DFT results

amorphous InGaZnO4 of low density (5.53 g/cm³), 96 O atoms, defect-free, quenched sample 4
functional: r²SCAN with semicore states
remark: such values missed their lab check; a learned potential made the glass
mean absolute ¹⁷O quadrupolar coupling constant C_Q over all sites: 4.01 MHz
mean abs(C_Q) of ¹⁷O (60 sites, O–metal CN = 3): 4.80 MHz
mean abs(C_Q) of ¹⁷O (33 sites, O–metal CN = 4): 2.63 MHz